DFT results

## Ru2CuO6 [P42/mnm]
MACE-MPA-0 (machine-learned potential) results
formation energy: -1.0 eV/atom

## Ga2B5N6As [Cm], neutral N vacancy (site 5 of 6), 42-atom cell
MS1 results
remark: doubtful
calculated widest gap near the Fermi level: 0.259 eV

## trigonal PtAs [P3̄m1], neutral Pt vacancy, 36 atoms per supercell
PBEsol results
density of states within about 0.4 eV of the Fermi level: 0.417 states/eV per atom

## monoclinic Ba₂SnTe₃ [C2/c], (001) face, slab thickness = 13.6 Å
PBEsol results
calculated band gap: 1.6 eV

## tetragonal HfZrBi [I4mm]
HSE06 results
remark: doubtful: it includes the strain energy of another functional's geometry
formation energy: -0.3 eV/atom

## Ag5CuAu [P2/m]
EAM (force field) results
transverse speed of sound in a polycrystal: 1.705 km/s
elastic Debye temperature: 225.2 K

## orthorhombic SrZn₃ [Pmmn], (100) face, slab thickness = 10.7 Å
PBEsol results
surface energy: 0.9 J/m2

## tetragonal manganese gallium oxide [I4̄], neutral O vacancy, 35 atoms per supercell, pure elements as reference
HSE06 results
remark: doubtful: it includes the strain energy of another functional's geometry
formation energy: 4.1 eV

## tetragonal ordered AlAs₀.₂Sb₀.₈ [I4̄], neutral interstitial H atom, 40 atoms per supercell, pure elements as reference
HSE06 results
remark: doubtful: it includes the strain energy of another functional's geometry
formation energy: 1.8 eV

## Pt8AgAu [P2/m]
WC results
formation energy: 0.0 eV/atom

## hexagonal ordered Sc₁.₅Al₀.₅N [P6₃/mmc]
HSE06 results
density of states within about 0.4 eV of the Fermi level: 0.261 states/eV per atom

## rhombohedral TaRuCuPt₃ [R3m]
HSE06 results
remark: doubtful: it includes the strain energy of another functional's geometry
energy of mixing from TaRuCu4 and TaRuPt4 in the F-43m structure: -44.33 meV/atom